tetragonal Ti4O5 [I4/m, #87], +2% uniaxial strain along [001] by DFT (r2SCAN) -> a-axis length 6.571 Å, cell length c 4.226 Å, ρ 4.941 g/cm³, mean nearest-neighbour (NN) spacing 2.030 Å, shortest O nearest-neighbour distance 2.000 Å, longest O–X distance (X = first-shell neighbor) 2.125 Å [experiment: unstrained TiO1.25 (I4/m): a = 6.594 Å (ordered tetragonal superstructure, long annealed at 700 and 400 C)]